Simulation summary

| formula | symmetry | theory | result |
|---|---|---|---|
| MgZnV₂O₆ | Cm, monoclinic | r2SCAN+U shifted to the HSE06 gap | direct optical absorption onset E_onset at 1 μm⁻¹ 3.34 eV; calculated absorption onset energy minus bandgap 0.16 eV; direct optical absorption onset E_onset at 10 μm⁻¹ 4.05 eV; α_dir(589 nm) 0.00 per μm; photovoltaic efficiency limit of a 0.5 μm film from direct optical transitions 1.8 % |
| IrPtAl₂ | P4/mmm, tetragonal | r²SCAN | principal EFG component V_zz at the Al site 0.20 ×10²¹ V/m²; quadrupole asymmetry parameter for aluminum 0.00; magnitude of e²qQ/h at the Al site 0.719 MHz; highest zero-field quadrupole resonance frequency of the Al nuclei 0.216 MHz |
| NaAgTiBr₆ | P312, trigonal | r2SCAN+rVV10 | Bader partial charge averaged over Na sites 0.88 e; Bader partial charge averaged over Ag sites 0.55 e; Bader partial charge averaged over Ti sites 1.95 e; Bader partial charge averaged over Br sites -0.56 e |
| CaLa2TiO6 | P21/c | r²SCAN | CBM effective mass 2.40 m0 |
| ScZr₂Co₂ | P4/mbm, tetragonal | r²SCAN | ε_2^inter(0.5 eV) 70; ε_2^inter(0.75 eV) 48; ε_2^inter(1 eV) 38; ε_2^inter(1.25 eV) 40; ε_2^inter(1.5 eV) 35; ε_2^inter(2 eV) 22 |
| Ag₆ZnGa₈ | R3̄, rhombohedral | r²SCAN | principal EFG component V_zz at the Ag site 3.35 ×10²¹ V/m²; quadrupole asymmetry parameter for silver 0.57; principal EFG component V_zz at the Zn site 7.55 ×10²¹ V/m²; quadrupole asymmetry parameter for zinc 0.00; magnitude of e²qQ/h at the Zn site 22.3 MHz; highest zero-field quadrupole resonance frequency of the Zn nuclei 6.68 MHz |
| Nb₂Ni₃S₈ | Pbam, orthorhombic | r2SCAN shifted to the HSE06 gap | RI at 589 nm (along a) 3.42; refractive index at 589 nm for light polarized along b 3.31; index of refraction for c-polarized light (589 nm) 4.14 |
| Tl₂AgScCl₆ | R3̄, rhombohedral | r2SCAN+rVV10 | Cl 3p orbital occupancy per atom 5.5; chlorine 3p band centre (filled states only, valence band top at zero) -2.31 eV |